Simulation summary

formula; symmetry; system; method; remark; result
amorphous InGaZnO4; -; "O atom (bonded to 1 In and 2 Ga; 3.59 Å from the defect) at interstitial H (charge -1; as a hydroxyl; nearest metals In at 2.4 Å, Zn at 2.5 Å, Ga at 2.6 Å, Zn at 2.9 Å and In at 3.0 Å)"; LAK on r2SCAN geometries; "such values missed their lab check; a learned potential made the glass; the structure isn't a minimum in HSE06; it may ionize in a larger cell; metals trap two of the electrons, and in HSE06 such forms are almost never as stable as charge +1"; NQCC C_Q for ¹⁷O 4.40 MHz
tetragonal lead titanium oxide; -; substitutional antimony impurity at the lead site (SbPb); r2SCAN with HSE06 band edges; "a charge may not be stable; a further charge may be stable; this method missed its lab check"; upper limit of the stable charge-state range 3 e
gas-phase dissociative ionization e⁻ + HfF(NMe2) → Hf(NMe2) + F⁺ + 2 e⁻; -; -; ωB97M-V//ωB97X-D3(BJ); not checked against measurements; thermochemical reaction threshold ΔE(0 K) 24.25 eV
clean Mo(110); -; "surface Mo atom (bonded to 10 Mo, and to C of the adsorbate; 0.1 Å above the adsorbate-free surface's top heavy atom) beside intact adsorbed MeCHO, 0.89 nm⁻² coverage"; r2SCAN+rVV10; -; "shortest Mo–Mo bond 2.66 Å; d_max(Mo–Mo) 3.17 Å; Mo(surface)-C(adsorbate) bond distance 2.47 Å"
a-SiO₂ with a surface OH coverage of 4.1 per nm²; -; "tricarbonyl(trimethylenemethane)ruthenium adsorbed on a full inhibitor layer of butyl(dimethylamino)dimethylsilane (bound by SiMe2(nBu)(NMe2) + H* → SiC6H15* + C2H7N; 2.1 per nm²), 1.45 nm² surface unit cell"; r2SCAN+rVV10; "not checked against measurements; one patch of a glass that a learned potential made; the slab has a lower form"; molecular ΔE_ads (negative for binding) -0.42 eV
elemental ruthenium; #194; free-standing 0.7 nm thick (10-10) film, 6-atomic-layer film, two Ru-terminated surfaces, each with a first interlayer distance of 0.78 Å as cleaved, 8.7 Cl adatoms per nm² in an ordered array on the upper one; r²SCAN; "magnetic here, unlike the bulk, perhaps spuriously; functionals differ widely on its moments"; "max. site magnetic moment 0.45 μ_B; lowest signed atom-resolved magnetic moment (positive along the largest moment) 0.01 μ_B; signed sum of atomic magnetic moments in the 7-atom cell 0.78 μ_B"
hexafluorobutadiene adsorbed on bare monoclinic HfO2(-111); -; intact molecule, surface coverage 0.76 nm^-2; r2SCAN+rVV10; at best metastable, as a reacted form is lower in r2SCAN+rVV10; "deformation energy of the substrate 2.17 eV; deformation energy of the adsorbate 3.53 eV; interaction energy between the deformed adsorbate and the deformed surface -7.75 eV; ΔEc,nl on adsorption (nonlocal dispersion term) -0.60 eV"
gaseous Mo(MeCp)(CO)2; -; name: dicarbonyl(methylcyclopentadienyl)molybdenum; ωB97M-V//ωB97X-D3(BJ); -; energy of the optimised anion relative to the vertically formed anion -0.19 eV
organosilicate glass (SiCOH) with CH3/Si = 2/3 (Si₂₇C₁₈O₄₅H₅₄ model); -; one CH4 molecule, saddle-point configuration at the limiting constriction of one cell, centered 2.17 Å from the nearest atom of the unperturbed glass matrix, minimum contact distance 2.23 Å (H to H); r2SCAN+rVV10; the glass is a bond-switching model; "7th highest guest harmonic frequency in the frozen-host approximation 1330 cm⁻¹; 8th highest guest harmonic frequency in the frozen-host approximation 1320 cm⁻¹; 9th highest guest harmonic frequency in the frozen-host approximation 1310 cm⁻¹; 10th highest guest harmonic frequency in the frozen-host approximation 310 cm⁻¹; 11th highest guest harmonic frequency in the frozen-host approximation 260 cm⁻¹; 12th highest guest harmonic frequency in the frozen-host approximation 210 cm⁻¹"
gas-phase dissociation TiF2(NMe2) → TiF(NMe2) + F; -; -; PBE0-D3(BJ)//ωB97X-D3(BJ); not checked against measurements; ΔE_diss(0 K) 6.41 eV
the aqueous cleavage of the As-O bond of As(OH)2-OAs(OH)2 (a cluster model of the native oxide of a III-V compound of As) by acid hydrolysis with H3O⁺; -; 3 further explicit waters, etchant at 1 mol/L, associative path; ωB97M-V/SMD//B3LYP-D4; "this method missed its lab check; probably too high, as the hydronium must stay beside the bond"; "electronic energy of the pre-reaction complex with respect to the separated reactants -49.7 kJ mol⁻¹; electronic energy of transition state 1 (arsenic–oxygen bond formation) referenced to the infinitely separated reactants -3.1 kJ mol⁻¹; electronic energy of the intermediate adduct with respect to the isolated reactants -9.1 kJ mol⁻¹; electronic energy of TS2 (As-O bond cleavage and H transfer) relative to the separated reactants -6.1 kJ mol⁻¹; electronic energy of the post-reactive complex measured from the reactants at infinite separation -46.6 kJ mol⁻¹"
bare alpha-Al₂O₃ (0001); -; intact adsorbed AlMe3, 0.73 nm⁻² coverage; r2SCAN on r2SCAN+rVV10 geometries; at best metastable, as a reacted form is lower; change in vacuum level on adsorption (after minus before) -0.42 eV
Au1 La1 Sn1; #186; r²SCAN geometry; GGA-PBEsol; its Fermi surface is small, so slight doping could change this greatly; "ballistic-limit conductance per cross-sectional area, current crossing the (0001) plane 0.0298 ×10¹⁵ S/m²; ballistic-limit conductance per cross-sectional area, current crossing the (101̄0) plane 0.0459 ×10¹⁵ S/m²; ballistic-limit conductance per cross-sectional area, current crossing the (112̄0) plane 0.0453 ×10¹⁵ S/m²; ballistic-limit conductance per cross-sectional area, current crossing the (101̄1) plane 0.0432 ×10¹⁵ S/m²"
gas-phase dissociative electron attachment e⁻ + YCl2(OiPr) → YCl2⁻ + OiPr; -; -; B2GP-PLYP-D3(BJ)//ωB97X-D3(BJ); not checked against measurements; thermochemical reaction threshold ΔE(0 K) 3.62 eV
beta-trisilicon tetranitride; -; aluminum–vacancy defect pair (AlSi–VN), charge -1, spin 1/2, on the N site with 3 Si at a mean 1.73 Å, about Cs symmetry, nucleus: N with 3 Si at 1.72 to 1.76 Å, 1.76 Å from the atom with the most spin, mean of 2 alike; DD-PBE0 on HSE06 geometries; -; "isotropic part of the nitrogen-14 hyperfine tensor 16.2 MHz; nitrogen-14 anisotropic hyperfine parameter (A∥ − a)/2 2.12 MHz; CQ(¹⁴N) -2.31 MHz; net unpaired spin inside the atomic Voronoi polyhedron 0.043 electrons"
Ru(ads) on the Os₂Al₃-type Ru₂Al₃(101) surface (Al termination); -; bulk-truncated surface, most stable termination; RPBE; "not checked against measurements; its lowest form is Ru on Al's site plus Al adatom; may include the magnetism of the slab's underside; uses lower magnetic states in which it wasn't relaxed; this ideal face wouldn't be stable in equilibrium"; effective energy of formation at 300 °C with respect to the bulk stoichiometric crystal 1.21 eV